formula, case, method, remark, result
"H₂SO₄-assisted Si(NHSiH₃)₂F-NHSiH₃ + H2O reaction (aqueous Si–N cleavage, silicon nitride cluster model)", "3 further explicit waters, etchant at 1 mol/L, its parts already together, associative path", LC-ωPBE-D3(BJ)/SMD//B3LYP-D4, this method missed its lab check, ΔG(isolated reactants → TS6) at 25 °C with the Si-N bond breaking in TS6 18.9 kJ/mol; free energy of the product complex with respect to the isolated reactants at 25 °C -41.3 kJ/mol
"aqueous Si–N bond cleavage by H2O, assisted by H₃PO₄, in the hydrogen-rich nitride or polysilazane cluster model SiH₂(NH₂)-NHSiH₃", "3 further explicit waters, etchant at 1 mol/L, associative path", ωB97M-V/C-PCM//B3LYP-D4, "this method missed its lab check; no saddle was found, so a constrained structure stands in for it", ΔG(isolated reactants → TS6) at 25 °C with the Si-N bond breaking in TS6 1.3 kJ/mol
"H₃PO₄-assisted hydrolysis of the Si–N bond of Si(OH)-NH at a corner of the Si₄(NH)₆ cage (silicon nitride cluster model, other corners H-terminated) in aqueous solution", "3 further explicit waters, etchant at 1 mol/L, associative path", PBE0-D3(BJ)/SMD//B3LYP-D4, "this method missed its lab check; in ωB97M-V/SMD it lies below a neighboring minimum, so is no barrier from that side", ΔG(isolated reactants → TS6) at 25 °C with the Si-N bond breaking in TS6 -18.2 kJ/mol